First-principles data

crystal, case, theory, remark, result
"substrate-free ZrO2 film 3 cation layers thick, cut parallel to the (210) plane of the antipolar Pbca crystal", "indices defined for lattice constants 10.1, 5.3, 5.1 Å, nothing adsorbed", r2SCAN+rVV10, not checked against measurements; it may have no barrier to the lower form; only metastable; the k-mesh can miss a band edge, electron affinity from the bulk band edge for the surface with the higher vacuum level 1.91 eV; E_vac − E_CBM(bulk) at the face with the lower vacuum level 1.65 eV
CH3CH(CH3)CH3 adsorbed on the N termination of epsilon-TaN(10-11), -, RPBE//rev-vdW-DF2, the same calculation in rev-vdW-DF2 missed its lab check, "surface binding energy of the adsorbate, Eb (negative if bound) 0.03 eV; energy of formation from CH4(g) and H2(g) 2.40 eV"